First-principles data

[HSE06] zircon-type hafnium silicate, complex formed by substitutional Ti on the Hf site and antisite Si on the Hf sublattice, charge -1, spin 1/2, about Cs symmetry, nucleus: Si with 5 O at 1.69 to 1.94 Å and 1 Si at 2.55 Å, part of the defect, 3.31 Å from the atom with the most spin: local spin population from Voronoi analysis = 0.002 electrons, p-projected spin magnetization within the atom's PAW sphere = 0.001 electrons
[PBEsol on HSE06 geometries] 4H-silicon carbide, complex formed by an interstitial N atom and substitutional Cl on the C site, 4H polytype, charge -1, spin 1/2, on the hexagonal site of C, about Cs symmetry, nucleus: Si with 3 C at 1.90 Å, 1 Cl at 1.94 Å and 3 Si at 2.51 Å, with the most spin: local spin population from Voronoi analysis = 0.225 electrons
[PBEsol on HSE06 geometries] 2H-aluminum nitride, substitutional Ni on the Al site, charge -1, spin 1, about Cs symmetry, nucleus: Ni with 4 N at 2.01 to 2.03 Å, part of the defect and with the most spin: local spin population from Voronoi analysis = 1.443 electrons
[HSE06] HfO2 [Pca21], Y on Hf's site next to a vacancy of O, charge +2, spin 1/2, on the O site with 3 Hf at a mean 2.10 Å, about C1 symmetry, nucleus: Hf with 7 O at 2.08 to 2.23 Å, 2.11 Å from the atom with the most spin (remark: the electron may be partly the host's own): local spin population from Voronoi analysis = -0.007 electrons, p-projected spin magnetization within the atom's PAW sphere = -0.001 electrons, integrated d spin density inside the atomic PAW sphere = -0.007 electrons
[r²SCAN on HSE06 geometries] carbon (C) [Fd-3m, cubic], Ni substitutional, charge -1, spin 3/2, about Td symmetry, nucleus: C with 4 C at 1.50 to 1.55 Å, 2.56 Å from the atom with the most spin, mean of 12 alike: local spin population from Voronoi analysis = 0.009 electrons
[DD-PBE0 on HSE06 geometries] c-silicon, complex formed by an interstitial F atom and a Te substitutional, charge 0, spin 1/2, about C3v symmetry, nucleus: Si with 4 Si at 2.35 to 2.36 Å, 5.78 Å from the atom with the most spin, mean of 3 alike (remark: the cell is far too small for this state; sensitive to the k-mesh): local spin population from Voronoi analysis = 0.004 electrons
[r²SCAN on HSE06 geometries] zinc-blende gallium phosphide [F-43m, cubic], complex formed by an interstitial H atom and substitutional Zn on the Ga site, charge -1, spin 1/2, about Cs symmetry, nucleus: Ga with 4 P at 2.37 to 2.58 Å, with the most spin (remark: this charge is never the stable one): local spin population from Voronoi analysis = 0.255 electrons
[PBEsol on HSE06 geometries] zinc-blende gallium arsenide [F-43m, cubic], interstitial Ir atom, charge +2, spin 1/2, about Cs symmetry, nucleus: Ga with 1 Ir at 2.43 Å, 3 As at 2.66 to 2.74 Å and 3 Ga at 2.67 to 2.70 Å, part of the defect, 2.43 Å from the atom with the most spin: local spin population from Voronoi analysis = 0.005 electrons
[PBEsol on HSE06 geometries] monoclinic zirconia [P2_1/c, monoclinic], complex formed by an interstitial H atom and substitutional Nb on the Zr site, charge +1, spin 1/2, about C1 symmetry, nucleus: Zr with 7 O at 2.05 to 2.26 Å, 3.41 Å from the atom with the most spin: local spin population from Voronoi analysis = 0.019 electrons
[r²SCAN on HSE06 geometries] rutile TiO2 [P42/mnm], Mo on Ti's site, charge 0, spin 1, about C2h symmetry, nucleus: Mo with 6 O at 1.97 to 2.05 Å, part of the defect and with the most spin: local spin population from Voronoi analysis = 1.390 electrons
[DD-PBE0 on HSE06 geometries] cubic indium oxide, substitutional Se on the O site, charge +1, spin 1/2, about C1 symmetry, nucleus: In with 5 O at 2.09 to 2.24 Å and 1 Se at 2.90 Å, 2.9 Å from the atom with the most spin (remark: this charge is never the stable one): local spin population from Voronoi analysis = 0.033 electrons
[DD-PBE0 on HSE06 geometries] disilicon dinitride oxide (Si2N2O) [Cmc2_1, orthorhombic], substitutional Mn on the Si site, charge +1, spin 1, about C1 symmetry, nucleus: Si with 1 O at 1.61 Å and 3 N at 1.71 to 1.76 Å, 3.0 Å from the atom with the most spin, mean of 2 alike: local spin population from Voronoi analysis = 0.007 electrons
[r²SCAN on HSE06 geometries] quartz (silica) [P3_221, trigonal], complex formed by substitutional Zr on the Si site and substitutional P on the Si site, charge 0, spin 1/2, about C1 symmetry, nucleus: P with 4 O at 1.58 to 1.73 Å, part of the defect and with the most spin (remark: this charge is never the stable one): local spin population from Voronoi analysis = 0.554 electrons
[r²SCAN on HSE06 geometries] bixbyite yttrium oxide, complex formed by an Y monovacancy and substitutional F on the O site, charge -1, spin 1/2, on the Y site with 6 O at a mean 2.28 Å, about C1 symmetry, nucleus: Y with 6 O at 2.21 to 2.37 Å, 2.28 Å from the atom with the most spin (remark: this charge is never the stable one): local spin population from Voronoi analysis = -0.011 electrons
[r²SCAN on HSE06 geometries] zinc-blende Si0.5Ge0.5, substitutional Cd on the Si site, an ordered alloy, charge -1, spin 1/2, about Cs symmetry, nucleus: Si with 4 Ge at 2.40 Å, 5.95 Å from the atom with the most spin, mean of 2 alike (remark: sensitive to the k-mesh): local spin population from Voronoi analysis = 0.016 electrons
[r²SCAN on HSE06 geometries] ordered Hf0.5Zr0.5O2 [Pc, monoclinic], substitutional Co on the Hf site, polar orthorhombic phase, Hf and Zr in alternate (001) planes, charge 0, spin 5/2, about C1 symmetry, nucleus: Co with 6 O at 1.96 to 2.09 Å, part of the defect and with the most spin (remark: a lower, rearranged state exists): local spin population from Voronoi analysis = 3.126 electrons
[HSE06] A-lanthanum oxide, complex formed by a La monovacancy and substitutional Hf on the La site, charge -1, spin 1/2, about C1 symmetry, nucleus: La with 7 O at 2.38 to 2.79 Å, 2.57 Å from the atom with the most spin (remark: this charge is never the stable one; not fully relaxed): local spin population from Voronoi analysis = -0.003 electrons, integrated d spin density inside the atomic PAW sphere = -0.002 electrons, f-electron spin density integrated over the atomic PAW sphere = -0.001 electrons
[DD-PBE0 on HSE06 geometries] wurtzite GaN [P63mc], Mn on Ga's site next to a vacancy of N, charge -1, spin 2, about C1 symmetry, nucleus: Mn with 3 N at 2.10 to 2.14 Å, part of the defect and with the most spin (remark: may be spin-contaminated): local spin population from Voronoi analysis = 4.207 electrons
[r²SCAN on HSE06 geometries] BN [F-43m], Ni on B's site, charge -1, spin 1, about Cs symmetry, nucleus: Ni with 4 N at 1.81 to 1.82 Å, part of the defect and with the most spin: local spin population from Voronoi analysis = 1.430 electrons
[PBEsol on HSE06 geometries] rutile SnO2 [P42/mnm], Ir on Sn's site, charge +1, spin 1, about D2h symmetry, nucleus: Sn with 6 O at 2.05 to 2.15 Å, 3.73 Å from the atom with the most spin, mean of 4 alike: local spin population from Voronoi analysis = 0.003 electrons
[HSE06] IGZO (InGaZnO4) [P2/m, monoclinic], complex formed by substitutional W on the In site and substitutional Li on the Zn site, Ga and Zn ordered in rows, charge 0, spin 1, on the In site with 6 O at a mean 2.19 Å, about C1 symmetry, nucleus: W with 6 O at 1.98 to 2.13 Å, part of the defect and with the most spin (remark: sensitive to the k-mesh): local spin population from Voronoi analysis = 1.534 electrons, site-projected net spin of s character (PAW sphere) = 0.118 electrons, p-projected spin magnetization within the atom's PAW sphere = 0.004 electrons, integrated d spin density inside the atomic PAW sphere = 1.450 electrons, f-electron spin density integrated over the atomic PAW sphere = 0.001 electrons
[r²SCAN on HSE06 geometries] B1 magnesium oxide, complex formed by substitutional Ti on the Mg site and substitutional Na on the Mg site, charge -1, spin 1, about C2v symmetry, nucleus: Ti with 6 O at 2.13 to 2.20 Å, part of the defect and with the most spin: local spin population from Voronoi analysis = 1.667 electrons
[r²SCAN on HSE06 geometries] alpha-germanium, Fe substitutional, at the measured lattice, charge -2, spin 2, about D2d symmetry, nucleus: Ge with 4 Ge at 2.44 to 2.45 Å, 7.99 Å from the atom with the most spin, mean of 4 alike: local spin population from Voronoi analysis = 0.005 electrons
[r²SCAN on HSE06 geometries] alpha-Al2O3 [R-3c], C on Al's site next to Zr on Al's site, charge -1, spin 1/2, about C1 symmetry, nucleus: O with 1 C at 1.28 Å and 3 Al at 1.90 to 2.23 Å, 1.28 Å from the atom with the most spin (remark: this charge is never the stable one): local spin population from Voronoi analysis = 0.082 electrons